Li2InBS4 in I-4
functional: HSE06
calculated E_g (direct): 4.144 eV
m_h* (harmonic average over directions): 0.696 m0